DFT results

Ti(HBr)NBr adsorbed on N/Ti-terminated TiN(100) | rev-vdW-DF2 | Ti–N bond length in the adsorbate: 1.72 angstrom